Calculated properties

## FeRu, (110) slab, about 8 Å thick, with Ni for the outermost Ru
PBE+rVV10L results
net spin moment: 1.92 μB/atom

## (100) Cu₂NiCo₃ surface (C2/m, monoclinic), 4.1 Å film
LDA results
net spin moment: 0.93 μB/atom

## (110) CoFe₄ surface (I4/m, tetragonal), 4.4 Å film
PBEsol results
net spin moment: 2.60 μB/atom

## CeAgSb2 (P4/nmm), (100) surface, 4.4 Å film
r2SCAN results
net spin moment: 0.26 μB/atom

## KMnS2 (C2/c), (001) surface, 9.7 Å film
PBE results
remark: doubtful
net spin moment: 0.50 μB/atom

## Co3Se4 (C2/m), (001) surface, 10.7 Å film
PBE results
net spin moment: 0.21 μB/atom

## Ni₃Pd₂, (100) slab, about 7 Å thick ({211} on the underlying cubic axes), with Pt for the outermost Pd
PBEsol results
net spin moment: 0.59 μB/atom

## CoCu3 (Fm-3m)
r2SCAN results
net spin moment: 0.49 μB/atom

## L12 Fe3Pt (Pm-3m)
PBE results
net spin moment: 2.11 μB/atom
observed: saturation moment per atom = 2.2 μB (Cu3Au (L1_2) type, ordered, extrapolated to 0 K, magnetization)

## (110) L10 NiPd surface, 5.6 Å film
PBEsol results
net spin moment: 0.58 μB/atom

## Co, (111) slab, about 8 Å thick, with Ag for the outermost Co
PBE results
net spin moment: 0.81 μB/atom

## TiVMo2S8 (P-1)
r²SCAN+rVV10 results
net spin moment: 0.14 μB/atom